[MACE-MPA-0 (machine-learned potential)] Y4CuAg3Se8 [P3m1]: incompressibility = 53 GPa
[PBEsol] Ge3 Pb5 Sc4 [Cm]: average volume per atom = 22.5 A^3/atom
[HISS] WMo2C3 [P-62m], P substituting for C, 1 in 18: DOS near EF (about ±0.4 eV) = 0.111 states/eV per atom
[PBEsol] Ru4Rh [P-3m1], (0001) surface, 21.3 Å film: vacuum work function = 5.21 eV
[PET-MAD-S 1.6 (machine-learned potential)] Nb1 Pd1 [P4/mmm], (110) surface plane, thickness t = 11.8 Å: surface energy γ = 2.53 J/m²
[TASK] Ba2 Ca1 S3 [Immm], (100) surface plane, thickness t = 8.6 Å: ionization energy = 4.02 eV
[r2SCAN] Mg2GaPN4 [Pmn21], Cu substituting for Mg, 12.5% Cu: a = 6.097 Å, lattice parameter b = 5.633 Å, c = 5.088 Å, ⟨dNN⟩ (dopant site, 4-fold coordination) = 2.044 Å, ΔV/V (per-atom volumes) = -0.520 %
[PBEsol] Al3 Ir1 [P6_3/mmc], substitutional cadmium on the iridium site (Cd_Ir), x_Cd = 12.5%: DOS near EF (about ±0.4 eV) = 0.304 states/eV per atom
[MS0] Ge1 Si5 [Cc], neutral silicon vacancy (V_Si) (site 2 of 5), 72 atoms/cell (remark: doubtful: the moment doesn't fit the electron count, so bands are partly filled on this k-mesh): total spin moment per cell = 0.999 μ_B, max. atomic spin moment ms = 0.160 μ_B
[HISS] Np1 Os2 Si2 [I4/mmm]: magnetic moment = 0.77 Bohr magnetons per atom
[r2SCAN] Ba2 S3 Zn1 [Pnma], neutral barium vacancy (V_Ba) (10-fold site), 48-site supercell, all Δμ = 0 relative to the elemental phases: energy of formation = 7.75 eV
[optPBE-vdW] Al1 Au2 Ca1 Ga1 [P4/nmm], (100) surface plane, thickness t = 6.5 Å (remark: doubtful): DOS near EF (about ±0.2 eV) = 0.480 states/eV per atom